Y₅Bi₄S(110) (#87), 6.8 Å film by DFT (PBEsol) -> workfunction 3.97 eV
Ir₂Si(010) (#62), 8.0 Å film by hybrid DFT (HSE06) -> density of states within about 0.2 eV of the Fermi energy 0.563 states/eV per atom
Mg₂MnO₃ (#12), Li_Mg defect, 1 in 8 by r2SCAN+rVV10 -> total magnetic moment per cell 1 μB, largest local spin magnetic moment μ_spin 4.310 μB
HfZr₅TiN₇ (#8), P_N defect (site 2 of 7), 1 in 21 by DFT (r2SCAN) -> substitution energy 2.63 eV